When an In atom (bonded to 5 O; 3.99 Å from the defect) at interstitial H (charge +1; as a hydroxyl; nearest metals Zn at 2.5 Å, In at 2.5 Å, Ga at 2.6 Å, Zn at 2.7 Å and Zn at 3.0 Å) in amorphous In-Ga-Zn oxide (In:Ga:Zn = 5:1:6) is calculated with LAK on r2SCAN geometries (remark: such values missed their lab check, which had only other elements; a learned potential made the glass; includes a lasting rearrangement of the glass), the quadrupole coupling C_Q of ¹¹⁵In is -221 MHz.

We ran PBE0-D3(BJ)//ωB97X-D3(BJ) on the gas-phase dissociative electron attachment e⁻ + SnH3Me → SnH3 + CH3⁻ (remark: not checked against measurements) and found that its thermochemical threshold energy at 0 K is 2.91 eV.

We ran rev-vdW-DF2//r2SCAN+rVV10 on tricarbonyl(cycloheptatriene)molybdenum adsorbed on a full inhibitor layer of (dimethylamino)trimethylsilane (bound by SiMe3(NMe2) → SiC5H14N* + ½ H2; 2.0 per nm²), less one molecule per cell, on pristine W(110) (1.48 nm² periodic slab model) (remark: not checked against measurements; the adsorbed molecule has taken so much charge that it has all but reacted) and found that its molecular adsorption energy (negative if bound) is -5.24 eV.

When a perovskite BaTiO3 supercell of 8 formula units with 2 Ba replaced by La and another 1 Ba removed (zero-stress geometry with Cm symmetry, lowest-energy atomic arrangement found, axes chosen so that apc ≤ bpc ≤ cpc) is calculated with PBEsol (remark: not checked against measurements), the lattice constant a is 3.935 Å, the lattice constant b is 3.940 Å, the lattice constant c is 3.940 Å, the volume per formula unit is 61.07 Å³, the mean bond angle at the anions that join octahedra is 171.4 degrees and the largest deviation of a cell angle from 90° is 0.1 degrees.

We ran HSE06 on r2SCAN geometries on a Ga atom (bonded to 4 O; 3.58 Å from the defect) at an O vacancy holding one H (charge -1; as H on metal; the missing O was bonded to 3 Ga; nearest metals Ga at 2.1 Å, Ga at 2.2 Å, Ga at 2.3 Å, Ga at 3.1 Å and Ga at 3.7 Å) in amorphous In-Ga oxide (In:Ga = 1:5) (remark: such values missed their lab check; a learned potential made the glass; metals trap two of the electrons, and in HSE06 such forms are almost never as stable as charge +1; includes a lasting rearrangement of the glass) and found that its quadrupole coupling C_Q of ⁷¹Ga is -22.9 MHz.

When the Br-transfer step from adsorbed BBr3 to the Mo(111) surface, BBr3* → BBr2* + Br* is calculated with rev-vdW-DF2 (remark: a reactant or product has no intact minimum), the B-Br distance in the transition state (breaking bond) is 2.37 Å, the magnitude of the transition state's imaginary frequency (rigid slab) is 55 cm-1, the net Bader charge on the adsorbate in the transition state is -1.00 e and the zero-point correction to the forward barrier is -0.01 eV.

We ran r2SCAN + SOC on orthorhombic Y2B3C2 (No. 65) (DFT-r2SCAN optimised structure, a0 < c0 < b0) and found that its mean Fermi velocity is 6.26 ×10⁵ m/s.

When RhO(EtCp) adsorbed on Rh(111) is calculated with r2SCAN+rVV10//rev-vdW-DF2 (remark: the same calculation in rev-vdW-DF2 missed its lab check; the slab's lower magnetic state isn't used), the formation energy (against Rh(s), CH4(g), H2O(g) and H2(g)) is 7.06 eV.

We ran r2SCAN molecular dynamics on the recoil ejection of H from the surface of F- and NH-containing amorphous Si3N4 after atomic rearrangement (outermost H atom with 1 H-N bond to the surface, 5.804 eV recoil along the outward surface normal, 1.16 nm² cell, 0 K, single trajectory) (remark: a learned potential made the glass) and found that its force pulling the H back (at 1.71 fs) is 5.27 eV/Å, its force pulling the H back (at 4 fs) is 4.49 eV/Å, its force pulling the H back (at 9.06 fs) is 0.34 eV/Å, its force pulling the H back (at 15.49 fs) is -0.02 eV/Å and its force pulling the H back (at 22.61 fs) is 0.01 eV/Å.

When an H atom (of a hydroxyl; nearest O at 0.988 and 1.80 Å; its O has Zn at 1.93 Å (which has 4 O), Zn at 2.06 Å (4 O)) at interstitial H (charge -1; as a hydroxyl; nearest metals Zn at 2.4 Å, Zn at 2.4 Å, Zn at 2.6 Å, Zn at 2.6 Å and Zn at 3.3 Å) in gallium zinc oxide (amorphous, 1 Ga per 5 Zn) is calculated with LAK on r2SCAN geometries (remark: such values missed their lab check, which had only other elements; a learned potential made the glass; it may ionize in a larger cell; metals trap two of the electrons, and in HSE06 such forms are almost never as stable as charge +1; includes a lasting rearrangement of the glass), the quadrupole coupling C_Q of ²H is 0.227 MHz and the field-gradient asymmetry η is 0.03.

When [Ru(C2H7NO)(H2O)4]3+ = [Ru(C2H6NO)(H2O)4]2+ + H+ (aqueous) (ligand, in any protonation state: ethanolamine) is calculated with r2SCAN-D4/SMD//B3LYP-D4 with no outer waters and a literature proton hydration energy (remark: the same calculation in ωB97M-V/SMD missed its lab check; the method's mean absolute error on like measurements is 4.0 log units), the pKa at 25 °C is -7.6.

When the reaction 3 Rh(acac)(CO)2(g) + 8 SiH2I2(g) → Rh3Si4(s) + 4 SiI4(g) + 3 CH3CCH(g) + 3 CH2CO(g) + 6 CO(g) + 13/2 H2(g) + 3 H2O(g) (acac: acetylacetonate) is calculated with optB88-vdW//rev-vdW-DF2 (remark: this method missed its lab check, putting depositions too far uphill), the electronic reaction energy is 8.34 eV, the reaction free energy with each gas at 1 bar (200 °C) is -1.86 eV, the reaction free energy with each gas at 1 bar (300 °C) is -3.78 eV and the reaction free energy with each gas at 1 bar (400 °C) is -5.69 eV.

When reacted B2H6 (rearranged) on bare monoclinic-phase HfO2 (-111) substrate (adsorbed at an areal density of 0.76/nm²) is calculated with r2SCAN on r2SCAN+rVV10 geometries (remark: other products may be lower), the shift of the vacuum level by the adsorbate (relative to the adsorbate-free surface) is 0.28 eV.

We ran ωB97M-V//ωB97X-D3(BJ) on gaseous Co(tmeda)Cl2 (tmeda: tetramethylethylenediamine) and found that its ground-state spin multiplicity is 4.

When the reaction Ru(dmbd)(CO)3* + O* → Ru(dmbd)(CO)2* + CO2* on Ru(0001) precovered with 5.0 O per nm² (1.59 nm² cell, dmbd: 2,3-dimethylbutadiene) is calculated with harmonic transition-state theory on optB88-vdW//rev-vdW-DF2 (remark: the same calculation in rev-vdW-DF2 missed its lab check on clean surfaces' barriers; only an estimate, as no saddle converged; may be too fast, as any rise to the separated fragments isn't counted), the log10 of the forward rate constant in s⁻¹ (200 °C, per site at unit coverages) is -4.9, the log10 of the forward rate constant in s⁻¹ (300 °C, per site at unit coverages) is -1.6 and the log10 of the forward rate constant in s⁻¹ (400 °C, per site at unit coverages) is 0.8.

We ran r2SCAN+rVV10 on an antiparallel bilayer of SnS2 with its upper layer shifted 5/12 of the cell's long diagonal from AbC CbA stacking (under a vertical pressure of 2 GPa, sites lettered from the bottom, anions in capitals, AbC AcB is at 1/3) (remark: not checked against measurements) and found that its energy (enthalpy) relative to AbC AcB stacking is 19.22 meV per unit cell, its interlayer spacing between the facing atomic planes is 2.852 Å and its electrostatic potential step (vacuum above minus below) is 15.9 mV.

When a free-standing 0.46 nm diameter [010] nanowire of PtSi (Pnma) (4 atoms per repeat, as Pt2Si2, 300 K, current along the wire) is calculated with r²SCAN (remark: not checked against measurements; the relaxation wasn't fully converged; magnetic here, unlike the bulk, perhaps spuriously; functionals differ widely on its moments; its moments gain little, and may vanish with more k-points), the ballistic conductance (Fermi level shifted by -0.2 eV) is 1.83 G₀, the ballistic conductance (Fermi level shifted by -0.1 eV) is 1.96 G₀, the ballistic conductance (Fermi level shifted by +0.1 eV) is 3.05 G₀ and the ballistic conductance (Fermi level shifted by +0.2 eV) is 3.43 G₀.

We ran r2SCAN+rVV10 on wurtzite-structure Al0.67Sc0.33N with 8.33% of its cation sites occupied by Y (film orientation (0001), -2% biaxial strain, single quasi-random Al28Sc16Y4N48 supercell, mono-domain) (remark: this method missed its lab check) and found that its piezoelectric constant d33,f of a clamped film (along its normal) is 8.40 pm/V.

When the reaction Ti(N(CH3)2)3(Cp)* + H* → Ti(N(CH3)2)3* + CpH* on Al-terminated Al3Ti(110) is calculated with harmonic transition-state theory on r2SCAN+rVV10//rev-vdW-DF2 (remark: the same calculation in rev-vdW-DF2 missed its lab check on barriers; may include the slab's own magnetism; only an estimate, as no saddle converged), the log10 of the forward rate constant in s⁻¹ (200 °C, per site at unit coverages) is -4.4, the log10 of the forward rate constant in s⁻¹ (300 °C, per site at unit coverages) is -1.4, the log10 of the forward rate constant in s⁻¹ (400 °C, per site at unit coverages) is 0.7 and the log10 of the backward rate constant in s⁻¹ (300 °C, per site at unit coverages) is -7.6.

We ran HSE06 on B on In's site in zinc-blende InAs (F-43m) (remark: this method missed its lab check) and found that its only stable charge is 0.00 e.

When N on O's site in amorphous In-Ga-Zn oxide (In:Ga:Zn = 3:1:1) (at an O site originally bonded to Zn at 1.96 Å, Zn at 2.06 Å, In at 2.08 Å, Zn at 2.14 Å) is calculated with DD-PBE0 (remark: a learned potential made the glass; not checked against measurements, and a related check on crystals missed; one site in one model), the reaction energy of filling the O vacancy (negative if favourable) (from ½N2, charge 0 when empty and -1 when filled, Fermi level at the conduction band minimum) is 0.95 eV and the reaction energy of filling the O vacancy (negative if favourable) (from ½N2, charge +2 when empty and -1 when filled, Fermi level at the conduction band minimum) is 0.38 eV.

We ran r2SCAN with HSE06 band edges on Hf on Ca's site in CaF2 (Fm-3m) (remark: such peaks were too low in GaN) and found that its emission peak if radiative (hole capture at charge +1) is 5.34 eV.

We ran ωB97M-V//ωB97X-D3(BJ) on the reaction GeH2(PH3)(g) + e⁻ → GeH(PH3)⁺(g) + H⁻(g) + e⁻ (remark: not checked against measurements) and found that its thermochemical threshold energy at 0 K is 8.84 eV.

When the gas-phase reaction ZrCl3(NEtMe) → ZrHCl3 + MeN=CHMe is calculated with r2SCAN-D4//PBE0-D3(BJ) (remark: not checked against measurements; the saddle lies below the separated products), the activation enthalpy at 298 K (one step) is 161.6 kJ/mol.

When solid Ir(C7H5O2)(CO)2 (C7H5O2 has SMILES O=c1cccccc1[O-]) (hypothetical molecular crystal, P21/c, primitive cell containing 4 f.u., structure prototype: the Rh analog) is calculated with rev-vdW-DF2 (remark: this method missed its lab check on differences between like compounds; this functional's sublimation energies depend on the pseudopotentials), the static sublimation energy (no vibrations) is 114.8 kJ/mol, the sublimation enthalpy at 298 K (estimated as the static energy minus 2RT) is 109.8 kJ/mol, the energy to separate the crystal into unrelaxed molecules is 116.8 kJ/mol and the energy change of a free molecule on relaxing from its shape in the crystal is -2.0 kJ/mol.

We ran ωB97M-V//r2SCAN+rVV10 on W(CO)6 on fluorinated monoclinic ZrO2(-111) with 18.0 F/nm² (molecular adsorption, coverage 0.75 nm⁻²) (remark: not checked against measurements; the surface is metastable, as it has a lower form; a bond of the surface opens) and found that its adsorption energy (negative if bound) is -0.74 eV.

When the gas-phase ion-pair formation e⁻ + VO(OMe)3 → V(OMe)3⁺ + O⁻ + e⁻ is calculated with ωB97M-V//ωB97X-D3(BJ) (remark: not checked against measurements), the thermochemical threshold energy at 0 K is 11.08 eV.

When In-Ga-Zn-O in the amorphous phase, cation composition In:Ga:Zn = 2:3:1 is calculated with r²SCAN (remark: a learned potential made the glass), the share of Ga atoms with coordination number 4 is 65 %, the share of Ga atoms with coordination number 5 is 34 % and the share of Ga atoms with coordination number 6 is 1 %.

We ran ωB97M-V//ωB97X-D3(BJ) on the IrH⁺ + F + 2e⁻ channel in electron ionization of gaseous IrHF (remark: not checked against measurements; a ground state's spin is unsure) and found that its thermochemical threshold energy at 0 K is 12.80 eV.

When LaAlO3 crystallized in a perovskite lattice (coherently strained (001) film, biaxial ε∥ = -1%, I4/mcm symmetry, referred to pseudocubic axes with b ≥ a) is calculated with r2SCAN+rVV10 (remark: this method missed its lab check; r2SCAN+rVV10 missed a lab check of how strain shifts anatase's soft mode), the soft-mode frequency along a is 185 cm-1, the soft-mode frequency along b is 185 cm-1, the soft-mode frequency along c is 186 cm-1, the soft-mode share of the ionic permittivity along a is 0.78, the soft-mode share of the ionic permittivity along b is 0.78 and the soft-mode share of the ionic permittivity along c is 0.78.

We ran ωB97M-V/SMD//B3LYP-D4 on the breaking of the germanium–oxygen bond of Ge(OH)3-OSi(OH)3, a cluster mimicking the oxide formed from SiGe, by the F⁻ ion in water (3 additional explicit H₂O, etchant at 1 mol L⁻¹, associative reaction path) (remark: this method missed its lab check) and found that its Gibbs energy of the reactant complex relative to the separated reactants (25 °C) is -6.4 kJ/mol, its Gibbs energy of the first transition state relative to the separated reactants (Ge-F forms, 25 °C) is 2.0 kJ/mol, its Gibbs energy of the intermediate relative to the separated reactants (adduct, 25 °C) is -12.9 kJ/mol, its Gibbs energy of the second transition state relative to the separated reactants (Ge-O breaks, 25 °C) is 51.4 kJ/mol and its Gibbs energy of the product complex relative to the separated reactants (25 °C) is -4.8 kJ/mol.

When the reaction As (second layer) + Si (top layer) → As (top layer) + Si (second layer) (direct exchange between the top two layers; the two bonded atoms swap places directly, with no adatom or vacancy to help) on clean silicon (001) 2×1 surface under an equibiaxial in-plane strain of −1.5% (2.29 nm² simulation cell) is calculated with transition-state theory on HSE06-D3(BJ)//r2SCAN+rVV10 (remark: not checked against measurements; its electronic state is in doubt), the log10 of the rate constant of crossing the barrier in s⁻¹ (400 °C) is 3.2, the log10 of the rate constant of crossing the barrier in s⁻¹ (600 °C) is 5.5, the log10 of the rate constant of crossing the barrier in s⁻¹ (800 °C) is 7.0 and the log10 of the rate constant of crossing the barrier in s⁻¹ (1000 °C) is 8.0.